First-principles data

[r2SCAN meta-GGA] Mn5Co8Ge3 (No. 65): maximum local moment m_max = 3.21 μ_B, magnetization = 1.46 T, abs((N_↑ − N_↓)/(N_↑ + N_↓)) at E_F = 90 %, lowest energy among non-FM spin configurations, referenced to FM = 69 meV per magnetic atom